{"compound": "bixbyite In2O3", "space_group": "Ia-3", "system": "interstitial Si, charge +4", "method": "PBEsol", "Si self-force constant along the softest principal axis [eV/Å²]": 39.2, "intermediate principal on-site spring constant k_mid of silicon [eV/Å²]": 43.3, "on-site IFC of Si (stiffest axis) [eV/Å²]": 46.0}
{"compound": "sapphire (aluminum(III) oxide)", "system": "Si_i, q = +2", "method": "r2SCAN", "direction-independent on-site spring constant k of silicon [eV/Å²]": 39.7}